Calculated properties

perovskite KTaO3 (+1.6% biaxial strain parallel to (001)) was studied in DFT-PBE, where its strain energy per atom equals 8.926 meV/atom and its mean in-plane stress σ∥ (positive = tensile) equals 6.750 GPa.
Cd4S3Te (#156) (-3.6% biaxial strain parallel to (0001)) was studied in DFT-PBEsol, where its strain energy per atom equals 20.89 meV/atom and its mean in-plane stress σ∥ (positive = tensile) equals -3.358 GPa.
Fe2TiO5 (#36) (-3% uniaxial strain parallel to [100]) was studied in PET-OMat-S (machine-learned potential), where its strain energy per atom equals 6.116 meV/atom and its uniaxial stress (+ tensile, − compressive) equals -5.377 GPa.
In2Ga3As5 (#119) (+1.5% uniaxial strain parallel to [110]) was studied in DFT-PBEsol, where its strain energy per atom equals 1.071 meV/atom and its uniaxial stress (+ tensile, − compressive) equals 0.951 GPa.